How well do first-principles methods describe Ba4Sb2SiSe11 (Cmc21)?

Band gap
- calculated, r2SCAN+rVV10: 1.22 eV
- calculated, HSE06: 1.72 eV
- lab: 1.43 eV (orthorhombic)